Simulation summary

When Al1 Cu3 Ti1 (R-3m, No. 166) (ordering with R-3m symmetry, 37% of pairs unlike) is calculated with r2SCAN (remark: doubtful: a label or description may not fit the structure that was computed), the energy relative to the R3m order with 57% unlike pairs is 32.66 meV/atom.